Calculated properties

formula & space group & case & method & remark & surface energy per unit area [J m⁻²] \\
\hline
ScO (scandium monoxide) & R$\bar{3}$m & (10$\bar{1}$0) facet, 9.5 Å thick film & LDA & doubtful: it includes the strain energy of another functional's geometry & 1.55 \\
Zr$_{4}$NiGa(1 0 0) slab & I422 & 6.7 Å thick film & HSE06 & doubtful: it includes the strain energy of another functional's geometry & 1.88 \\